DFT results

DFT (r2SCAN) run on near-interface O vacancy complexed with 2 H atoms at o-Hf₀.₅Zr₀.₅O₂(100)/a-SiO₂, 5.7 Å from interface 1 on the amorphous SiO₂ side (remark: one site in one model; one charge is only metastable; includes a wider rearrangement of the stack; the same calculation in HSE06 missed its lab check) finished: CTL (+2/+1) relative to the o-Hf₀.₅Zr₀.₅O₂ VBM = 4.76 eV
DFT (r2SCAN) run on hydrogen interstitial near the interface between orthorhombic Hf₀.₅Zr₀.₅O₂(100) and amorphous Al₂O₃, 6.4 Å into orthorhombic Hf₀.₅Zr₀.₅O₂ from interface 1, bonded to 1 O in charge state +1 and to 1 Hf + 2 Zr in charge state -1 (remark: one site in one model; a metastable level in HSE06; the H stays a proton, with its electrons on the stack's own atoms; the same calculation in HSE06 missed its lab check) finished: CTL (+1/0) relative to the o-Hf₀.₅Zr₀.₅O₂ VBM = 4.29 eV, CTL (0/-1) relative to the o-Hf₀.₅Zr₀.₅O₂ VBM = 1.85 eV